Simulation summary

YCuMgSe₃ (Cmcm) by r2SCAN → electron band mass 0.82 m_e
Ca₃Ga₂Ge₂ (Immm) by r2SCAN → reflectivity at 450 nm 47 %, reflectivity at 550 nm 44 %, reflectivity at 633 nm 41 %, reflectivity at 650 nm 40 %
C₁₃H₂₁NO₃ (P2₁) by r²SCAN+rVV10 → slope of Eg versus pressure -18.3 meV/GPa, calculated band gap volume deformation potential 0.19 eV, calculated aV (lowest direct gap) 0.19 eV, incompressibility K 10.5 GPa
Mg₅CrRh₆ (Immm) by r2SCAN → average partial charge on magnesium by Bader partitioning 1.59 e, average partial charge on chromium by Bader partitioning 0.92 e, average partial charge on rhodium by Bader partitioning -1.47 e
NiGeO₃ (Pmma) by r²SCAN+U → bulk modulus K 82 GPa
Sc₄Ga₂S (C2/m) by r2SCAN → unscreened Drude plasma energy 2.83 eV, lowest of the three principal unscreened plasma energies 2.05 eV, lowest volume plasmon energy Ep 15.09 eV, opaque-surface solar absorptance α_sol 48 %, fraction of daylight transmitted by a 10-nm-thick film 32 %, hyperbolic spectral bandwidth Δ(ħω) 0.00 eV
LaZnGeBr (R3̄m) by r²SCAN+rVV10 → formation energy relative to the convex hull 53 meV atom⁻¹, cohesive energy (E_coh) 4.02 eV/atom, density 5.56 g/cm^3
Ca₂La₂In₂N (I4₁/amd) by r2SCAN → average partial charge on calcium by Bader partitioning 1.28 e, average partial charge on lanthanum by Bader partitioning 1.28 e, average partial charge on indium by Bader partitioning -1.60 e, average partial charge on nitrogen by Bader partitioning -1.91 e
NbIr (Pmma) by r2SCAN → C44 66.9 GPa, C55 64.8 GPa, C66 87.9 GPa
MoMn₄SiC (Cmc2₁) by r2SCAN → NN Mn–C separation 2.01 Å, NN Mo–C separation 2.15 Å, NN Mn–Si separation 2.37 Å, nearest-neighbour spacing d(Mn–Mn) 2.39 Å
KSb₃O₅ (P2₁/c) by r2SCAN → K-site Vzz -3.31 ×10²¹ V/m², quadrupole asymmetry parameter for potassium 0.77, absolute value of the nuclear quadrupole coupling constant of potassium 4.82 MHz, position of the highest-frequency peak in the potassium NQR spectrum 2.64 MHz
La₂Ni₄ZnAs₃ (P4̄m2) by r2SCAN → absolute value of the nuclear quadrupole coupling constant of zinc 2.60 MHz, position of the highest-frequency peak in the zinc NQR spectrum 0.780 MHz
Na₃BiMg₂O₆ (C2/m) by r²SCAN shifted to the HSE06 gap → zero-frequency electronic refractive index 1.84, electronic part of the relative permittivity (εel) 3.39, index of refraction at 589 nm 1.89, long-wavelength birefringence 0.086, optical birefringence at 589 nm 0.099, Abbe number 21
RuIrZn (I4mm) by r2SCAN → average volume of ruthenium atoms by Bader partitioning 14.3 Å^3, average volume of iridium atoms by Bader partitioning 16.0 Å^3, average volume of zinc atoms by Bader partitioning 11.4 Å^3
Mg₃AuZn (Imma) by r2SCAN → σ_abs/V for a small spherical nanoparticle in water at λ = 400–700 nm 13 μm²/μm³, σ_abs/V for a small spherical nanoparticle in water at λ = 700–1350 nm 3.4 μm²/μm³
WF₅ (C2/c) by r²SCAN+U+rVV10 → occupation n_5d per W atom 2.9, mean energy of the filled tungsten 5d states measured from the valence band edge -5.51 eV, occupation n_2p per F atom 5.5, mean energy of the filled fluorine 2p states measured from the valence band edge -4.94 eV